DFT results

compound	symmetry	case	theory	result
TiTaSi	Fddd	anion: Si	r²SCAN	energy of hydrolysis to SiH4 -1.81 eV per H₂O
D022 HfAl3	I4/mmm	(112) surface	RPBE	adsorption energy of H by RPBE -0.42 eV; adsorption energy of OH by RPBE -1.29 eV; adsorption energy of H less that of OH by RPBE 0.87 eV
magnesium sulfite	R-3	-	r²SCAN	net moment 0.00 μB/atom
TaIn15As16	I-43m	-	r2SCAN+rVV10	volume 28.0 Å³/atom